At the DFT-LDA level, the (010) surface of Ga5PAs3Sb [Imm2] (4.0 Å film) shows an ionization potential of 4.87 eV.
According to DFT (PBEsol), the neutral Ag vacancy (VAg) (10-fold site) in monoclinic Ag₅F₃Br₂ [C2/m] (30-atom simulation cell, with respect to the elemental phases) has a formation energy E_f of 0.09 eV.
According to DFT (r2SCAN), the (110) facet of tetragonal Sn₃AsTe₂ [I4/mmm] (12.1 Å thick film) has a vacuum work function of 4.44 eV.
At the DFT (PBEsol) level, hexagonal In₃RhIr₂Ti₃ [P6̄2m] (remark: doubtful: the average over energy may be far from the value at the Fermi level itself, and can even change the other way) shows a DOS within ~0.4 eV of EF of 0.649 states/eV per atom.
According to DFT (PBEsol), an O-for-N substitution (ON) in hexagonal SnSc₃N₂ [P6₃/mmc] (1-in-12 replacement) has a substitution energy of -2.06 eV.
According to DFT (PBEsol), a Ru-for-Fe substitution (RuFe) in tetragonal Ir₇Fe [I4/mmm] (1-in-4 replacement) has a DOS within ~0.4 eV of EF of 0.939 states/eV per atom, a near-EF spin polarization of 1.12 % and a largest atomic spin magnetic moment of 2.725 μB.
At the DFT (r2SCAN) level, a Ge-for-Zn substitution (GeZn) in triclinic ZnN₆ [P1] (1-in-4 replacement) (remark: doubtful: a label or description may not fit the structure that was computed) shows an average distance from the impurity site to the 4 nearest atoms of 2.237 Å.
At the DFT (PBEsol) level, the (10-10) surface of SiO2 [R32] (4.6 Å film) shows a conduction band minimum below the vacuum level of 3.49 eV. Experiment gives SiO2 (amorphous) an electron affinity of 0.9 eV (298 K).
According to DFT (PBEsol), the neutral Pb vacancy (VPb) (site 2 of 6) in monoclinic Pb₂SSe [Cm] (36-atom simulation cell, with respect to the elemental phases) has a formation energy E_f of 2.16 eV.
According to PET-MAD-S 1.6+D3(BJ) (machine-learned potential), monoclinic TeSePtS₆ [Cm] has a ΔEf of -0.10 eV per atom.
At the r²SCAN+rVV10 level, a neutral B-on-Ni antisite (BNi) in tetragonal NiIr₂ScB [P4/mmm] (30-atom supercell) shows a DOS within ~0.4 eV of EF of 0.302 states/eV per atom.
According to DFT (r2SCAN), a Mg-for-Zn substitution (MgZn) in tetragonal ZnAgBa₄ [P4/mmm] (1-in-4 replacement) has a DOS within ~0.4 eV of EF of 1.006 states/eV per atom.
According to r²SCAN+SOC, the (100) facet of tetragonal PtBaGe₃ [I4mm] (6.8 Å thick film) (remark: doubtful) has a DOS within ~0.2 eV of EF of 0.420 states/eV per atom.
At the rVV10 level, the neutral S self-interstitial (Sᵢ) in trigonal GaIn₇Se₆S₂ [P3m1] (48-atom simulation cell, with respect to the elemental phases) shows a formation energy E_f of 0.70 eV.
At the DFT (r2SCAN) level, the neutral Sn vacancy (VSn) (7-fold site) in cubic Sn₇Ni₃ [Im3̄m] (supercell size: 40 atoms, chemical potential limit: Sn-rich) (remark: doubtful) shows a formation energy E_f of -0.32 eV.
At the DFT (r2SCAN) level, a nanosheet of monoclinic TlCaBr₃ [P2₁/m] (2L) shows a conduction band minimum below the vacuum level of 2.36 eV.
At the BLYP level, a P-for-C substitution (P_C) (next to 2 Hf and 4 V) in tetragonal VHf₂C₃ [I4/mmm] (1-in-15 replacement) (remark: doubtful: it includes the strain energy of another functional's geometry) shows a substitution energy of -0.41 eV.
At the rMS-RPBEl level, an Al-for-Ge substitution (AlGe) in trigonal copper germanium selenide [P31m] (1-in-6 replacement) shows a DOS within ~0.4 eV of EF of 0.378 states/eV per atom.
At the hybrid DFT (HSE06) level, the (100) facet of tetragonal IrRuLaP₂ [P4/nmm] (6.3 Å thick film) shows a calculated band gap of 0.00 eV.
At the DFT (PBEsol) level, YPd2ZnGa2 [P-3m1] shows a calculated band gap of 0.00 eV.
According to optB88-vdW, the (100) facet of tetragonal GaIrZr₄ [I422] (13.2 Å thick film) (remark: doubtful: it includes the strain energy of another functional's geometry) has a surface formation energy of 2.05 J/m2.
At the DFT (r2SCAN) level, a Mn-for-Ti substitution (Mn_Ti) in tetragonal V₂TiN [P4/nmm] (1-in-8 replacement) (remark: doubtful) shows a DOS within ~0.4 eV of EF of 0.682 states/eV per atom, a near-EF spin polarization of -0.56 %, a net μ_spin per cell of 3.091 μB and a largest atomic spin magnetic moment of 3.596 μB.
According to DFT (PBEsol), the neutral Hf vacancy (VHf) (site 2 of 2) in rhombohedral InHf₂N [R3m] (28-atom supercell) has a DOS within ~0.4 eV of EF of 0.361 states/eV per atom.
According to DFT (PBEsol), the (100) facet of orthorhombic iridium diboride [Pmmn] (4.7 Å thick film) has a surface formation energy of 2.31 J/m2.